| formula | system | functional | remark | Bader charge of Hf (ground state) [e] | Bader charge of Hf (with the core hole, counting its charge) [e] | range of the initial-state Hf 4f7/2 shifts over the like atoms (highest less lowest) [eV] |
|---|---|---|---|---|---|---|
| clean monoclinic HfO2(-111) surface | surface Hf atom (bonded to 6 O, and to F of the adsorbate; 0.9 Å below the adsorbate-free surface's top heavy atom; one of 3 alike) beside reacted F2 (split into 2 × F (on Hf)), surface coverage 0.76 nm⁻² | r²SCAN on r²SCAN+rVV10 geometries | other products may be lower | 2.65 | 2.79 | 0.31 |